DFT results

(100)-oriented Zr<sub>2</sub>N surface in P4<sub>2</sub>/mnm, 10.7 Å thick layer; GGA-PBEsol; ⟨d<sub>NN</sub>⟩ 2.223 Å; film thickness t from the outermost nuclear positions 9.671 Å; shortest nearest-neighbor distance 2.127 Å
SrAl<sub>4</sub>, (100)-oriented film, around 11 angstroms thick, outermost aluminum swapped out for indium; GGA-PBEsol; ⟨d<sub>NN</sub>⟩ 2.820 Å; out-of-plane distance between the outermost atoms 9.458 Å; d<sub>NN</sub> between a substituted site and the rest of the film 2.814 Å
(11-20)-oriented InGa<sub>2</sub>Al<sub>2</sub>As<sub>5</sub> surface in R3m, 6.1 Å thick layer; GGA-PBEsol; ⟨d<sub>NN</sub>⟩ 2.464 Å; film thickness t from the outermost nuclear positions 4.886 Å; shortest nearest-neighbor distance 2.428 Å
(10-10)-oriented HfZr<sub>2</sub>N<sub>3</sub> surface in P-3m1, 5.5 Å thick layer; GGA-PBEsol; ⟨d<sub>NN</sub>⟩ 2.072 Å; film thickness t from the outermost nuclear positions 4.226 Å; shortest nearest-neighbor distance 2.025 Å
Co3NiSi2 in P21/m, (010) surface, 3.7 Å film; LDA; ⟨d<sub>NN</sub>⟩ 2.273 Å; film thickness t from the outermost nuclear positions 1.939 Å; shortest nearest-neighbor distance 2.232 Å
(110)-oriented pyrite-type ruthenium oxide surface, 6.8 Å thick layer; GGA-PBEsol; ⟨d<sub>NN</sub>⟩ 1.886 Å; film thickness t from the outermost nuclear positions 6.558 Å; shortest nearest-neighbor distance 1.849 Å
LaPd2Sb2 in P4/nmm, (100) surface, 9.2 Å film; LDA; ⟨d<sub>NN</sub>⟩ 2.691 Å; film thickness t from the outermost nuclear positions 7.523 Å; shortest nearest-neighbor distance 2.550 Å
(10-10)-oriented wurtzite indium(III) phosphide surface, 10.8 Å thick layer; GGA-PBEsol; ⟨d<sub>NN</sub>⟩ 2.504 Å; film thickness t from the outermost nuclear positions 8.929 Å; shortest nearest-neighbor distance 2.444 Å
(11-20)-oriented InAlO<sub>3</sub> surface in R3c, 10.3 Å thick layer; GGA-PBEsol; ⟨d<sub>NN</sub>⟩ 1.913 Å; film thickness t from the outermost nuclear positions 9.548 Å; shortest nearest-neighbor distance 1.809 Å
(110)-oriented HfSnS<sub>4</sub> surface in Imma, 7.8 Å thick layer; GGA-PBE; ⟨d<sub>NN</sub>⟩ 2.456 Å; film thickness t from the outermost nuclear positions 5.970 Å; shortest nearest-neighbor distance 2.416 Å
ZnSiAsSb, (11-20)-oriented film, approximately 8 Å thick, indexed in the ordered unit cell, with P on the outermost As sites; GGA-PBEsol; ⟨d<sub>NN</sub>⟩ 2.361 Å; out-of-plane distance between the outermost atoms 6.603 Å; d<sub>NN</sub> between a substituted site and the rest of the film 2.149 Å
PbSnS<sub>2</sub> in Amm2, two-dimensional (2D) nanosheet, 5L; r2SCAN+rVV10; ⟨d<sub>NN</sub>⟩ 2.625 Å; out-of-plane distance between the outermost atoms 26.34 Å; mean interlayer spacing ⟨d⟩ 5.865 Å
HfZrS<sub>4</sub> in C2/m, two-dimensional (2D) nanosheet, 3L; PBE+D3(BJ); ⟨d<sub>NN</sub>⟩ 2.544 Å; out-of-plane distance between the outermost atoms 14.42 Å; mean interlayer spacing ⟨d⟩ 5.750 Å
(11-20)-oriented NaNbSe<sub>2</sub> surface in P6<sub>3</sub>/mmc, 7.0 Å thick layer; GGA-PBEsol; ⟨d<sub>NN</sub>⟩ 2.611 Å; film thickness t from the outermost nuclear positions 6.083 Å; shortest nearest-neighbor distance 2.513 Å
(010)-oriented BiSbSeTe<sub>2</sub> surface in Cm, 6.4 Å thick layer; GGA-PBE; ⟨d<sub>NN</sub>⟩ 2.819 Å; film thickness t from the outermost nuclear positions 6.945 Å; shortest nearest-neighbor distance 2.591 Å
Sr2ZrTiO6 in I4/m, (100) surface, 8.4 Å film; GGA-PBEsol; ⟨d<sub>NN</sub>⟩ 2.038 Å; film thickness t from the outermost nuclear positions 7.617 Å; shortest nearest-neighbor distance 1.757 Å
(110)-oriented zincblende cadmium telluride surface in F-43m, 6.9 Å thick layer; GGA-PBEsol; ⟨d<sub>NN</sub>⟩ 2.761 Å; film thickness t from the outermost nuclear positions 4.957 Å; shortest nearest-neighbor distance 2.748 Å
(010)-oriented nickel monosilicide surface in Pmmn, 9.8 Å thick layer; GGA-PBEsol; ⟨d<sub>NN</sub>⟩ 2.310 Å; film thickness t from the outermost nuclear positions 8.148 Å; shortest nearest-neighbor distance 2.263 Å
(11-20)-oriented Hf<sub>3</sub>ZrCN<sub>3</sub> surface in R3m, 6.5 Å thick layer; GGA-PBE; ⟨d<sub>NN</sub>⟩ 2.148 Å; film thickness t from the outermost nuclear positions 4.833 Å; shortest nearest-neighbor distance 2.098 Å
MgYAg in P-62m, (10-10) surface, 13.1 Å film; r²SCAN; ⟨d<sub>NN</sub>⟩ 2.907 Å; film thickness t from the outermost nuclear positions 11.75 Å; shortest nearest-neighbor distance 2.787 Å
(001)-oriented B1 indium(III) nitride surface, 13.9 Å thick layer; GGA-PBEsol; ⟨d<sub>NN</sub>⟩ 2.308 Å; film thickness t from the outermost nuclear positions 11.58 Å; shortest nearest-neighbor distance 2.298 Å
rammelsbergite (nickel diarsenide), (100)-oriented surface, 4.7 Å thick layer; LDA; ⟨d<sub>NN</sub>⟩ 2.222 Å; film thickness t from the outermost nuclear positions 4.084 Å; shortest nearest-neighbor distance 2.208 Å
In4GaP5 in Imm2, (100) surface, 4.1 Å film; GGA-PBEsol; ⟨d<sub>NN</sub>⟩ 2.411 Å; film thickness t from the outermost nuclear positions 2.683 Å; shortest nearest-neighbor distance 2.289 Å
(110)-oriented CsCl-type iron monoaluminide surface, 8.2 Å thick layer; GGA-PBE; ⟨d<sub>NN</sub>⟩ 2.514 Å; film thickness t from the outermost nuclear positions 6.632 Å; shortest nearest-neighbor distance 2.505 Å
Cs2FI in R-3m, (11-20) surface, 4.8 Å film; GGA-PBE; ⟨d<sub>NN</sub>⟩ 3.061 Å; film thickness t from the outermost nuclear positions 3.376 Å; shortest nearest-neighbor distance 2.821 Å
(110)-oriented ZrCoBi surface in F-43m, 4.3 Å thick layer; GGA-PBEsol; ⟨d<sub>NN</sub>⟩ 2.419 Å; film thickness t from the outermost nuclear positions 2.811 Å; shortest nearest-neighbor distance 2.277 Å
(110)-oriented rocksalt hafnium monocarbide surface in Fm-3m, 8.2 Å thick layer; GGA-PBE; ⟨d<sub>NN</sub>⟩ 2.251 Å; film thickness t from the outermost nuclear positions 6.481 Å; shortest nearest-neighbor distance 2.192 Å
(10-10)-oriented CsRbCl<sub>2</sub> surface in P-3m1, 4.0 Å thick layer; GGA-PBEsol; ⟨d<sub>NN</sub>⟩ 3.145 Å; film thickness t from the outermost nuclear positions 1.580 Å; shortest nearest-neighbor distance 3.109 Å
(110)-oriented Cd<sub>2</sub>SSe surface in P4/mmm, 8.3 Å thick layer; GGA-PBEsol; ⟨d<sub>NN</sub>⟩ 2.690 Å; film thickness t from the outermost nuclear positions 5.794 Å; shortest nearest-neighbor distance 2.586 Å
MoReS<sub>2</sub>Te<sub>2</sub> in Cm, two-dimensional (2D) nanosheet, layer count 1; PBE+D3(BJ); ⟨d<sub>NN</sub>⟩ 2.494 Å; out-of-plane distance between the outermost atoms 3.623 Å; a 3.247 Å; length of lattice vector b 5.731 Å
(11-20)-oriented Al<sub>3</sub>PAsSb surface in P3m1, 6.2 Å thick layer; GGA-PBE; ⟨d<sub>NN</sub>⟩ 2.452 Å; film thickness t from the outermost nuclear positions 5.008 Å; shortest nearest-neighbor distance 2.343 Å
(110)-oriented Ga<sub>2</sub>Cu surface in Fm-3m, 4.1 Å thick layer; GGA-PBEsol; ⟨d<sub>NN</sub>⟩ 2.505 Å; film thickness t from the outermost nuclear positions 2.147 Å; shortest nearest-neighbor distance 2.505 Å